First-principles data

| crystal | space group | functional | remark | result |
|---|---|---|---|---|
| Cu4MnSi2S7 | C2 | r2SCAN and PBEsol+U | signs depend on the cell's orientation | piezoelectric coefficient d34 -2.2 pC/N; piezoelectric coefficient d36 -1.1 pC/N |
| TlErP2Se6 | P21 | r2SCAN+rVV10 and r2SCAN | signs depend on the cell's orientation | piezoelectric coefficient d34 -3.6 pC/N; piezoelectric coefficient d36 -1.7 pC/N |
| GePN3 | P21 | r2SCAN | signs depend on the cell's orientation | piezoelectric coefficient d14 0.9 pC/N; piezoelectric coefficient d16 -0.3 pC/N; piezoelectric coefficient d21 -1.2 pC/N; piezoelectric coefficient d22 -0.3 pC/N; piezoelectric coefficient d23 1.2 pC/N; piezoelectric coefficient d25 -0.4 pC/N |
| RbClO3 | R3m | r2SCAN | signs depend on the cell's orientation | piezoelectric coefficient d15 -9.0 pC/N; piezoelectric coefficient d22 2.3 pC/N; piezoelectric coefficient d31 4.6 pC/N; piezoelectric coefficient d33 -23.1 pC/N |
| YMnO3 | P63cm | r2SCAN+U and HSE06 | signs depend on the cell's orientation | piezoelectric coefficient d15 3.9 pC/N; piezoelectric coefficient d31 -0.3 pC/N; piezoelectric coefficient d33 1.0 pC/N |
| orthorhombic As2O5 | - | r2SCAN | signs depend on the cell's orientation | piezoelectric coefficient d14 1.6 pC/N; piezoelectric coefficient d25 -0.5 pC/N; piezoelectric coefficient d36 0.7 pC/N |
| CdGaON | Pca21 | r2SCAN | signs depend on the cell's orientation | piezoelectric coefficient d15 -6.4 pC/N; piezoelectric coefficient d24 -8.9 pC/N; piezoelectric coefficient d31 -3.9 pC/N; piezoelectric coefficient d32 -5.1 pC/N; piezoelectric coefficient d33 9.9 pC/N |
| Hf2(PO4)2(SO4) | Cc | r2SCAN | signs depend on the cell's orientation | piezoelectric coefficient d11 0.9 pC/N; piezoelectric coefficient d12 -0.1 pC/N; piezoelectric coefficient d13 -0.4 pC/N; piezoelectric coefficient d15 -0.9 pC/N; piezoelectric coefficient d24 1.8 pC/N; piezoelectric coefficient d26 1.2 pC/N |